First-principles data

Compound; Symmetry; Theory; Result
Ir2MnB; P-6m2, No. 187; DFT (r2SCAN); compression modulus 244 GPa
dicobalt trioxide (Co2O3); I-4m2, No. 119; r2SCAN+U+rVV10; average volume per atom 11.5 Å3/atom